First-principles data

## elemental silicon, interstitial Ta atom (Ta$_{\mathrm{i}}$), charge 0, spin 1/2, about C3v symmetry, nucleus: Si with 4 Si at 2.35 to 2.48 Å and 1 Ta at 2.73 Å, 2.73 Å from the atom with the most spin, mean of 3 alike
hybrid DFT (HSE06) results
remark: sensitive to the k-mesh; the isotropic part lacks core polarization
eigenvalue of A(²⁹Si) closest to zero: 1.28 MHz
intermediate-magnitude principal value of the ²⁹Si hyperfine tensor: 1.77 MHz
²⁹Si HF tensor principal value A$_{ii}$ (largest in magnitude): -26.7 MHz